Computed values

r²SCAN run on Co/GaSb(001) interface finished: interface energy = 1.36 J/m²
r²SCAN + SOC run on YFeGe3 (I4mm, No. 107) finished: magnetic anisotropy constant = -0.19 MJ/m³, magnetic anisotropy energy = -0.11 meV per magnetic atom
r²SCAN run on amorphous Bi0.64La0.21Nb0.15Ox (remark: a learned potential made the glass) finished: static dielectric constant = 26.205
HSE06 run on cubic BAs (F-43m, No. 216), As_B (remark: further charges may be stable) finished: zero phonon line (electron capture at charge +2) = 1.04 eV, relaxation energy (electron capture at charge +2) = 0.11 eV, mean phonon energy (electron capture at charge +2) = 45 meV, emission peak if radiative (electron capture at charge +2) = 0.93 eV, emission width at 300 K (electron capture at charge +2) = 0.20 eV
r²SCAN run on Sr2PdAuAl4 (Amm2, No. 38) finished: quadrupole coupling size (Au) = 217 MHz, highest NQR line (Au) = 119 MHz
r²SCAN run on Rh3IrZn (C2/m), 193Ir Mössbauer spectrum finished: quadrupole splitting (Ir) = -0.94 mm/s, field gradient Vzz (Ir) = -5.84 ×10²¹ V/m², field gradient's asymmetry (Ir) = 0.54
r²SCAN shifted to the HSE06 gap run on CuAsO4 (I41md) finished: direct absorption at 589 nm = 14 per μm
r²SCAN+rVV10 run on Cmcm Pd3S(001)/P21/c XeF3(010) interface finished: interface dipole = -1.58 eV
r²SCAN+rVV10 run on Mn3VSe4 (Cmm2, No. 35) finished: field gradient Vzz (V) = 2.64 ×10²¹ V/m², field gradient's asymmetry (V) = 0.94, quadrupole coupling size (V) = 3.32 MHz, highest NQR line (V) = 0.643 MHz
r²SCAN run on Li5OsO6 (C2/m), 189Os Mössbauer spectrum finished: quadrupole coupling (Os) = 8.66 mm/s, field gradient Vzz (Os) = 12.2 ×10²¹ V/m², field gradient's asymmetry (Os) = 0.01
r²SCAN run on Pt2AgIn (Cmmm, No. 65) finished: field gradient Vzz (Pt) = 15.8 ×10²¹ V/m², field gradient's asymmetry (Pt) = 0.54
r²SCAN + SOC run on LaSe2 (P4/nmm, No. 129), n-type carriers (remark: The undoped crystal's own electrons and holes change the coefficient by 10 μV/K or more up to 10²¹ per cm³ at 300 K, up to 10²¹ at 600 K and up to 10²¹ at 900 K, and the second set's often at heavier doping and lower temperature too. Those values, of which some even have their sign reversed, hang on the overlap, and on giving electrons and holes the same relaxation time. r2SCAN can close a real gap) finished: Seebeck coefficient at 300 K (doping 1e+18 per cm³) = 1 μV/K, Seebeck coefficient at 300 K (doping 1e+19 per cm³) = 1 μV/K, Seebeck coefficient at 300 K (doping 1e+20 per cm³) = 1 μV/K
r²SCAN + SOC run on marcasite FeS2 (Pnnm, No. 58) (remark: The undoped crystal's own electrons and holes change the coefficient by 10 μV/K or more up to 10¹⁸ per cm³ at 900 K, and the second set's often at heavier doping and lower temperature too. Those values hang on the gap, and on giving electrons and holes the same relaxation time. r2SCAN usually makes a gap too narrow. HSE06 gives these bands a gap of 2.23 eV) finished: undoped Seebeck coefficient (600 K) = -124 μV/K
r²SCAN + SOC run on V2TeSe3 (Pm) finished: orbital moments (spins along [0.14 0 1], Te) = 0.004 μB, orbital moments (spins along b, Te) = 0.011 μB
G0W0 from r²SCAN run on BiCu3S3 (P212121, No. 19), geometry optimized with r2SCAN finished: calculated band gap = 1.60 eV [experiment: optical gap = 1.45 eV (approximate value)]
r²SCAN run on Ca3NiCu (P21/m, No. 11) finished: field gradient Vzz (Ni) = 1.47 ×10²¹ V/m², field gradient's asymmetry (Ni) = 0.36, quadrupole coupling size (Ni) = 5.75 MHz, highest NQR line (Ni) = 2.93 MHz, field gradient Vzz (Cu) = -1.48 ×10²¹ V/m², field gradient's asymmetry (Cu) = 0.19